First-principles data

Q: What does r2SCAN meta-GGA give for ZnF2 (space group Pa-3)?
A: The formation energy per atom is -2.56 eV per atom.
Measurements on ZnF2 (P42/mnm) find a formation enthalpy of -764.4 kJ/mol, or -2.641 eV/atom (298 K, fluorine bomb calorimetry).

Task: estimate the r2SCAN meta-GGA result for Li2MgB4 (space group R-3m).
Answer: formation energy per atom -0.18 eV per atom